Computed values

isolated Mo adatom on Cu(100) covered with 0.25 ML of Cl / transition-state theory on PBEsol (remark: not checked against measurements; the added element's arrangement is assumed; the prefactor is assumed, and may be tenfold off) / jump rate per path along the easiest diffusion direction at 25 °C: 450 s⁻¹ / jump rate per path along the easiest diffusion direction at 100 °C: 61000 s⁻¹ / jump rate per path along the easiest diffusion direction at 250 °C: 1.8e+07 s⁻¹ / jump rate per path along the easiest diffusion direction at 400 °C: 4.5e+08 s⁻¹
a single Ru adatom on Ru(0001) with Sn in a quarter of its top layer / transition-state theory on RPBE with PBEsol's prefactor (remark: not checked against measurements; functionals disagree on its spin; the added element's arrangement is assumed) / jump rate per path along the easiest diffusion direction at 25 °C: 0.011 s⁻¹ / jump rate per path along the easiest diffusion direction at 100 °C: 8.5 s⁻¹ / jump rate per path along the easiest diffusion direction at 250 °C: 17000 s⁻¹ / jump rate per path along the easiest diffusion direction at 400 °C: 1.1e+06 s⁻¹